DFT results

When Ag on Si's site in 3C-SiC in F-43m (3C polytype, charge 0, spin 3/2, about Td symmetry, nucleus: C with 3 Si at 1.85 Å and 1 Ag at 2.14 Å, 2.14 Å from the atom with the most spin, mean of 4 alike) is calculated with r2SCAN on HSE06 geometries (remark: in a test radical the isotropic part was over 25% off the all-electron value), the isotropic ¹³C hyperfine coupling constant is 22.9 MHz and the axial component b of the carbon-13 hyperfine tensor (A∥ = a + 2b) is 12.9 MHz.

We ran PBEsol on HSE06 geometries on the aluminum–vacancy pair ($\mathrm{Al_{C}}$–$\mathrm{V_{C}}$) in diamond (carbon) (charge 0, spin 1/2, about Cs symmetry, nucleus: C with 3 C at 1.51 to 1.52 Å and 1 Al at 2.06 Å, with the most spin) and found that its isotropic ¹³C hyperfine coupling constant is 75.8 MHz, its axial component b of the carbon-13 hyperfine tensor (A∥ = a + 2b) is 26.6 MHz and its spin-up minus spin-down electron count in the atom's Voronoi cell is 0.238 electrons.